Computed values

When MgHgBi(101) (Pnma) is calculated with RPBE, the adsorption energy of Cl by RPBE is -1.03 eV. We ran RPBE on Ti₄VSn₃(0001) (P3̄1m) and found that its adsorption energy of Cl by RPBE is -2.07 eV, its adsorption energy of OH by RPBE is -1.89 eV and its adsorption energy of Cl less that of OH by RPBE is -0.18 eV. When the (102) surface of ZnAl (P4/nmm) is calculated with RPBE, the adsorption energy of Cl by RPBE is -1.06 eV, the adsorption energy of OH by RPBE is -0.72 eV and the adsorption energy of Cl less that of OH by RPBE is -0.34 eV. We ran RPBE on AlB₂(0001) (P6/mmm) and found that its adsorption energy of Cl by RPBE is -1.43 eV, its adsorption energy of OH by RPBE is -1.29 eV and its adsorption energy of Cl less that of OH by RPBE is -0.14 eV.